Calculated properties

1. AgAlS2 (silver aluminum sulfide) (space group R3m, #160): vdW-DF-C09 (remark: doubtful: it includes the strain energy of another functional's geometry) E_f -0.85 eV atom⁻¹
2. Sn2Pt5Ag5 (space group Pmmm, #47): GGA-PBEsol E_f -0.13 eV atom⁻¹